r2SCAN predicts that NaSiB in P6$_3$/mmc, #194 has a density of 2.15 g/cm³, a cohesive energy of 4.02 eV/atom and a states at Fermi level of 0.072 per eV per atom. r2SCAN gives WHfGa$_2$Sr$_4$O$_{12}$ in P4/m, #83 a density of 6.99 g/cm³ and a cohesive energy of 6.02 eV/atom. r2SCAN+rVV10 gives Al$_4$In$_4$NiMgF$_{30}$ in P-1, #2 (without spin polarization) a density of 4.33 g/cm³ and a cohesive energy of 4.67 eV/atom. r2SCAN+rVV10 predicts that Hf4AlSb2N2 in P63/mmc (no spin) has a density of 10.39 g/cm³, a cohesive energy of 6.13 eV/atom and a states at Fermi level of 0.272 per eV per atom.